First-principles data

compound  symmetry  case  expt.  theory  remark  result
MoSeTe  P-3m1  -  -  DFT-LDA  -  theoretical lowest direct band-gap energy E$_{dir}$ 1.212 eV
ordered TlI$_{0.5}$Br$_{0.5}$  P4/mmm  -  -  GGA-PBE  -  theoretical band-gap energy 1.59 eV
SnPtS4  C2/m  +3% biaxial strain in the (001) plane, other dimensions held  -  optB88-vdW  -  strain energy per atom 13.72 meV/atom; mean biaxial stress (tension positive) 3.127 GPa
HfTiSi$_4$N$_8$  Pm  -  -  PET-OMAD-S (machine-learned potential)  -  wavenumber of the lowest-lying optical phonon at the Brillouin zone centre (negative if imaginary) 98.94 cm-1
MnBr2  -  sheet, +1% biaxial strain in its plane  -  r2SCAN meta-GGA  -  valence band maximum below the vacuum level 6.60 eV
SiGe  R3m  -  -  PET-OMat-S (machine-learned potential)  -  volume per atom 21.9 Å³ per atom
NaBaNbBiO$_6$  F-43m  at 8 GPa  -  GGA-PBE  -  electronic DOS in a window of about ±0.2 eV centered on the Fermi energy 0.172 states/eV per atom
Mg$_2$SnSiN$_4$  I-4  at 2 GPa  -  PBEsol+D3(BJ)  -  theoretical lowest direct band-gap energy E$_{dir}$ 2.639 eV
B2 ScAl  -  -  -  r2SCAN meta-GGA  without LO-TO splitting  highest Γ-point phonon frequency 294 cm-1
CdSe  P6$_3$mc  -  CdSe (α, P63mc): formation enthalpy -0.7203 eV/atom (298.15 K, from vapour pressure at 813-1013 K, Knudsen effusion)  GGA-PBEsol  -  E$_f$ -0.56 eV per atom
InB$_3$Al$_2$N$_6$  Cm  -  -  GGA-PBEsol  doubtful  harmonic mean of the directional hole effective masses 0.995 mₑ
WMoS$_2$Se$_2$  P3m1  ε$_{biax}$ = +3% in the (0001) plane  -  PBE+D3(BJ)  -  strain energy per atom 24.78 meV/atom; mean biaxial stress (tension positive) 6.952 GPa